Computed values

At the r²SCAN level, double perovskite IrCuLa2O6 [P21/c] shows a net magnetic moment of 0.2 μB/atom. According to HSE06, CsTiI3 [C2/c] has a calculated band gap of 2.5 eV.